Calculated properties

At the OFR2 level, Hf2TiN [Cmmm, orthorhombic] shows an average DOS within approximately ±0.2 eV of the Fermi level of 0.621 states/eV per atom and a mean carrier speed at the Fermi energy of 3.066 10⁵ m/s.